Calculated properties

amorphous Si3N4 with 4.3 NH2 and 4.3 NH per nm², reaction [CHO2]* + Ru(EtCp)2 → EtCp* + [CHO2]Ru(EtCp) (Ru(EtCp)2 = bis(ethylcyclopentadienyl)ruthenium) at a full inhibitor layer of HCOOH (bound by HCOOH + NH2* → CHO2* + NH3; 4.3 per nm²), less one molecule per cell,, 1.16 nm² cell, gas at 10 Pa by transition-state theory on r2SCAN+rVV10 (remark: not checked against measurements; a higher saddle may lie on the way; crowded by its periodic images; from a constrained structure, not a true saddle; its edge-sharing tetrahedra may be unusually reactive; one patch of a glass that a learned potential made; the slab has a lower form; with estimated vibrations) => log10(ν / s⁻¹) of the reaction out of the adsorbed state at 250 °C 12.9, lg(k/s⁻¹) for the reaction starting from the adsorbed state, 250 °C -27.4
monoclinic hafnia [P21/c], Ir at the Hf position (Ir_{Hf}), net spin moment: 0 μB for charge -5, 1 μB for charge -6, metastable defect configuration for charge -5 by HISS (remark: the same atoms are lower as another defect; an unsure charge correction) => mass-weighted atomic displacement between the relaxed -5 and -6 charge states 5.06 amu^½ Å, ΔR_max between charge states -5 and -6 0.41 Å